Calculated properties

* N at the Σ19 (116)[1-10] symmetric tilt grain boundary in bcc Mo, one solute atom per 0.61 nm²: GGA-PBEsol (remark: only its sign in r2SCAN was checked against measurements) change in ideal work of separation per segregant atom, Rice-Wang thermodynamic model, segregant at its most favourable site on either fracture surface (negative if embrittling) -0.76 eV